Computed values

Task: estimate the r2SCAN result for tetragonal VRh$_6$Al (P4/mmm).
Answer: NN Rh–Rh separation 2.65 Å, distance between the nearest vanadium and rhodium atoms 2.66 Å and distance between the nearest rhodium and aluminum atoms 2.68 Å

Q: What does r2SCAN give for tetragonal Rh$_4$BeSi$_2$ (P4/mmm)?
A: The distance between the nearest rhodium and beryllium atoms is 2.44 Å and the distance between the nearest rhodium and silicon atoms is 2.44 Å.

Q: What does r2SCAN give for monoclinic LaAg$_3$Ga$_2$ (C2/m)?
A: The NN Ga–Ga separation is 2.43 Å, the distance between the nearest silver and gallium atoms is 2.60 Å and the distance between the nearest lanthanum and gallium atoms is 3.22 Å.

Q: What does r2SCAN give for tetragonal Cu$_3$NiSe$_4$ (I-42m)?
A: The distance between the nearest nickel and selenium atoms is 2.30 Å and the distance between the nearest copper and selenium atoms is 2.36 Å.

Q: What does r2SCAN give for tetragonal La$_2$Pt$_3$AgGe$_4$ (P-4m2)?
A: The distance between the nearest platinum and germanium atoms is 2.49 Å, the distance between the nearest silver and germanium atoms is 2.61 Å and the distance between the nearest lanthanum and germanium atoms is 3.32 Å.

Task: estimate the r²SCAN+rVV10 result for Rb2GeBr5Cl (I4mm).
Answer: distance between the nearest germanium and chlorine atoms 2.31 Å, distance between the nearest germanium and bromine atoms 2.49 Å and distance between the nearest rubidium and bromine atoms 3.64 Å

Task: estimate the r2SCAN result for monoclinic MgAu$_2$Zn$_2$Ga$_2$ (C2/m).
Answer: distance between the nearest gold and gallium atoms 2.55 Å, distance between the nearest gold and zinc atoms 2.61 Å and distance between the nearest magnesium and zinc atoms 2.89 Å

Task: estimate the r²SCAN+rVV10 result for GeNb2Se4 (P21/c).
Answer: distance between the nearest germanium and selenium atoms 2.61 Å and distance between the nearest niobium and selenium atoms 2.63 Å